Computed values

With MS1, we obtain for monoclinic Mg2Ir3Zn6 in C2/m, no. 12 a density of states within about 0.4 eV of the Fermi level of 0.390 states/eV per atom. With r2SCAN meta-GGA, we obtain for monoclinic BaSrPtO3 in C2/m, no. 12 (remark: doubtful) an electron effective mass of 0.41 m_e. With DFT (PBEsol), we obtain for the neutral point defect H_i in monoclinic ScSeS in C2/m, no. 12 (36 atoms/cell) a density of states within about 0.4 eV of the Fermi level of 0.146 states/eV per atom. Calculations on the (110) surface of tetragonal MoPt2Ag in P4/mmm, no. 123 (d_slab = 7.9 Å) with EAM (force field) yield a surface energy of 1.96 J/m2.